trigonal GaAl5N5P in P3m1, #156, mercury dopant on an aluminum site (Hg_Al) (site 2 of 5), on 1 of 15 sublattice sites by DFT (PBEsol) → density of states within about 0.4 eV of the Fermi energy 0.029 states/eV per atom